We ran r2SCAN ΔSCF on an O atom (of a hydroxyl; neighbours In at 2.18 Å (which has 5 O), In at 2.20 Å (5 O), Zn at 2.45 Å (4 O); H at 0.990 Å; 0.99 Å from the defect) at an O vacancy holding two H (charge +2; as one H on metal and a hydroxyl; the missing O was bonded to 2 In and 2 Ga; nearest metals Ga at 1.8 Å, In at 2.0 Å, Ga at 2.4 Å, In at 2.6 Å and In at 3.7 Å) in a-InGaZnO₄ (cooling rate 270 K/ps) (remark: a learned potential made the glass; without the cell's charged background, about 0.2 eV higher per unit of positive charge) and found that its EB(O 1s) − ⟨EB(O 1s, defect-free film)⟩ is 1.45 eV.